Computed values

Crystal; Space group; Functional; Remark; Energy relative to the composition-weighted average of InGa4BP6 and InAl4BP6 in their Cm forms [meV atom⁻¹]
InAl3GaBP6; Cm; GFN1-xTB (tight binding); -; -23.81
InAl2Ga2BP6; Cm; HSEsol; doubtful: it includes the strain energy of another functional's geometry; 0.975